Q: What does DFT (r2SCAN) give for an O atom (bonded to 5 Zn; 3.52 Å from the defect) at an O vacancy (charge 0; the missing O was bonded to 1 In, 2 Ga and 1 Zn; nearest metals Ga at 1.7 Å, Zn at 1.8 Å, In at 2.4 Å, Ga at 2.5 Å and Ga at 3.4 Å) in low-density amorphous InGaZnO4 (5.53 g/cm³) (remark: such values missed their lab check; a learned potential made the glass)?
A: The electric quadrupole coupling constant C_Q of the O-17 nucleus is 2.48 MHz and the quadrupolar asymmetry parameter ηQ is 0.84.